DFT results

α-cristobalite SiO2(101) with 4.9 single silanols per nm², band of the Si-O stretch of O bonded to Hf and Si (mixed with the Hf-O stretch of O bonded to Hf and Si; O-C stretch of CH3 bonded to O; one mode per cell) at the reacting site before the step O-Hf(OMe)3* + H2O → O-Hf(OH)(OMe)2* + MeOH (earlier: Hf(OMe)4 monomer binds at O-H and loses OMe as MeOH), 1.6 nm² cell; r²SCAN+rVV10 (remark: such values missed their lab check in r2SCAN+rVV10); harmonic wavenumber: 1040 cm-1; harmonic wavenumber with D in place of H: 1035 cm-1